First-principles data

[MACE-MPA-0 (machine-learned potential)] SrAl2ZrO6 (P4/mmm) (remark: without LO-TO splitting): ω_max(Γ) = 820 cm^-1
[r2SCAN+rVV10] 2H graphite (C), +1% biaxial strain in the (0001) plane (remark: without LO-TO splitting): ω_max(Γ) = 1515 cm^-1 [experiment: unstrained C (hexagonal graphite, P63/mmc): highest zone-centre phonon 1588 cm⁻¹ (298 K, E1u mode, infrared-active, infrared reflectance)]
[GFN1-xTB (tight binding)] ordered Sn₀.₅Ge₀.₂₅Si₀.₂₅ (#115), +1% biaxial strain in the (001) plane, other dimensions held (remark: without LO-TO splitting): ω_max(Γ) = 330 cm^-1
[rev-vdW-DF2] 1T-HfSe₂, -1% uniaxial strain along [11-20] (remark: without LO-TO splitting): ω_max(Γ) = 226 cm^-1
[GGA-PBE] Ba₂ZrTiO₆ (#38), +1% biaxial strain in the (100) plane (remark: without LO-TO splitting): ω_max(Γ) = 692 cm^-1
[MACE-MPA-0 (machine-learned potential)] In₂TeP (#74) (remark: without LO-TO splitting): ω_max(Γ) = 222 cm^-1
[GGA-PBEsol] Na2TaNbO6 (P4/mmm) (remark: without LO-TO splitting): ω_max(Γ) = 882 cm^-1
[GGA-PBEsol] ScGaO₃ (#161), on the lattice of ScAlO3 (remark: without LO-TO splitting): ω_max(Γ) = 727 cm^-1